DFT results

## As6 Ga1 In6 Sb1 (R3m)
WC results
computed band gap: 0.00 eV

## Co3 Cr2 O8 (Cmce)
PBE+U results
magnetic moment: 0.85 μB/atom

## Li7 O6 Ta1 (R3), [0001] axis strained uniaxially by -1%
DFT-r2SCAN results
computed smallest direct gap: 5.316 eV

## As1 Co2 I1, two-dimensional structure
DFT-PBEsol results
remark: doubtful
work function: 4.44 eV

## NbMoSe4 (Cm)
DFT (LDA) results
remark: doubtful: it includes the strain energy of another functional's geometry
formation energy: -0.79 eV/atom

## TaNb2VO10 (Pm)
PET-OMat-S+D3(BJ) (machine-learned potential) results
remark: without LO-TO splitting
highest zone-center phonon: 973 cm-1

## Nb2 S5 (Pmmn)
DFT (LDA) results
density: 3.352 g/cm³
mean distance to the nearest neighbour: 2.261 Å
lattice constant a: 4.597 Å
lattice constant b: 15.09 Å
lattice constant c: 4.943 Å
mean distance from the S site to its first shell of neighbours: 2.380 Å

## Bi1 Ge2 Li1 O6 (P4/mmm), under 9 GPa pressure
DFT-r2SCAN results
volume: 10.1 Å³/atom